{"formula": "Co", "sg": "P63/mmc", "case": "free-standing 1.19 nm thick (0001) film, 6 atomic layers, with 9.6 O atoms/nm² adsorbed in an ordered layer on the top face, 300 K, current along [1-100]", "xc": "r2SCAN on rescaled PBEsol geometries", "remark": "not checked against measurements; for the clean film: a lower magnetic state may have been missed", "G_bal/G_bal,clean along the same crystal direction": 0.826}
{"formula": "TiSi2", "sg": "Fddd", "case": "free-standing (111) nanofilm (thickness 1.24 nm), a the shortest and c the longest lattice parameter, 20-atomic-layer film, Si-terminated top and bottom by a cut 0.28 Å above the next Si layer, H coverage of 4.4 atoms/nm² as an ordered layer on the top face, temperature 300 K, transport direction [10-1]", "xc": "PBEsol on rescaled r2SCAN geometries", "remark": "not checked against measurements; for the clean film: partly reconstructed from the ideal cut", "G_bal/G_bal,clean along the same crystal direction": 0.895}
{"formula": "TaN", "sg": "P-6m2", "case": "free-standing (0001) nanofilm (thickness 1.3 nm), 9 atomic layers thick, Ta-terminated top and bottom, top side covered with 6.7 ordered N adatoms per nm², current in the [11-20] direction at 300 K", "xc": "RPBE on rescaled r2SCAN geometries", "remark": "not checked against measurements; a slightly lower magnetic state may exist; for the clean film: functionals differ widely on its moments", "G_bal/G_bal,clean along the same crystal direction": 0.871}